r2SCAN predicts that orthorhombic NaP5 (Pnma) has a compression modulus of 41 GPa.
r2SCAN+U gives PaVO5 (Pma2) a volumetric mass density of 6.37 g/cm^3 and an energy above the convex hull of competing phases of -26 meV per atom.
Ziman's formula (on r2SCAN's electron-phonon coupling, with PBEsol's spin-orbit correction) predicts that hexagonal Pt2InBi (P-6m2) has a temperature coefficient of the phonon-limited resistivity at 300 K (r2SCAN, with any spin-orbit correction) of 0.343 % per K.
r2SCAN+rVV10 predicts that the (10-10) surface of NaCu2Te2 (P-3m1) has a surface energy of 0.4 J/m2.
r2SCAN gives a (221)-oriented cubic USi3 surface (Pm-3m) a work function of 3.8 eV.
r2SCAN gives rhombohedral Ni3Hg2S2 (R-3m) a formation energy from the elements of -0.3 eV per atom.
HSE06 predicts that tetragonal CuInSnSe4 (I-4) has a HSE06 Fermi surface complexity factor for electrons of 0.9, a minimum eigenvalue of the electron effective mass tensor at the HSE06 level of 0.14 m0, a m_e* (HSE06, heaviest direction) of 0.20 m0, a HSE06 minimum direct CB1–CB2 splitting near the CBM of 1.36 eV, an assured n-type complexity factor calculated with the HSE06 hybrid functional of 0.9 and an assured HSE06 electron DOS effective mass of 0.15 m0.
AMSET without the carriers' screening of phonons (r2SCAN's bands fitted to HSE06's, with spin-orbit coupling) predicts that orthorhombic ScSI (Pmmn) has a μ_e (AMSET, 600 K) of 2 cm² V⁻¹ s⁻¹, a (S²σ)_max (n-type, T = 600 K, AMSET) of 12.2 μW/(cm K²), an AMSET thermopower at n = 10¹⁹ cm⁻³ and T = 600 K of -608 uV/K, a ZT at optimal n-type doping (T = 600 K, assumed κ_L) of 0.57, an AMSET electron mobility along the second-best axis at 600 K of 1 cm² V⁻¹ s⁻¹ and a polar optical phonon scattering rate of electrons in the pure crystal at 600 K of 439.1 per ps.